Within r²SCAN, the (001) surface of Li4PH in I41/a (9.0 Å film) is found to have an ionization potential (IP) of 3.49 eV.

An atomically thin sheet of SnGeS2Se2 in Pm, #6 (2 layers) was studied in PBE+D3 (remark: doubtful), where its ionization potential (IP) equals 6.13 eV.

The (110) surface of tetragonal SiS2 in I-42d (14.0 Å film) was studied in HSE06@PBE, where its ionization potential (IP) equals 7.54 eV.

The (100) surface plane of zirconium titanate (ZrTiO4) in Pmn21, #31 (7.8 Å film) was studied in r²SCAN, where its ionization potential (IP) equals 7.67 eV.

The (11-20) surface plane of AlGaN2 in P3m1, #156 (9.5 Å film) was studied in PBE0@PBE, where its ionization potential (IP) equals 7.08 eV.

An atomically thin sheet of BiSnSbTe4 was studied in LDA, where its ionization potential (IP) equals 5.35 eV.

The (11-20) surface plane of In2AsSb in P3m1, #156 (4.5 Å film) was studied in LDA, where its ionization potential (IP) equals 5.35 eV.

The (11-20) surface of CdHgSSe in R3m (8.4 Å film) was studied in HSEsol, where its ionization potential (IP) equals 6.18 eV.

An atomically thin sheet of rhombohedral chromic chloride (2 layers) was studied in r2SCAN+rVV10, where its ionization potential (IP) equals 7.37 eV.

Within GGA-PBE, the (11-20) surface plane of AlInN2 in P3m1, #156 (6.7 Å film) is found to have an ionization potential (IP) of 5.43 eV.

Within HSE06, the (11-20) surface plane of magnesium germanium nitride (MgGeN2) in P3m1, #156 (8.0 Å film) is found to have an ionization potential (IP) of 5.70 eV.

The (100) surface plane of Ga5As2Sb3 in Imm2, #44 (8.4 Å film) was studied in HSEsol, where its ionization potential (IP) equals 5.11 eV.

The (10-11) surface of R8 Si in R-3 (15.1 Å film, hydrogen-capped) was studied in LAK, where its ionization potential (IP) equals 4.42 eV.

Within LDA, neutral sulfur on the selenium site in a sheet of Ga2SeS (32-atom cell) is found to have an ionization potential (IP) of 6.20 eV.

The (100) surface of theta-Al2O3 in C2/m (5.8 Å film) was studied in LDA, where its ionization potential (IP) equals 7.41 eV.

Within GGA-PBE, the (11-20) surface plane of B2AlAsSb2 in P3m1, #156 (7.6 Å film) is found to have an ionization potential (IP) of 4.84 eV.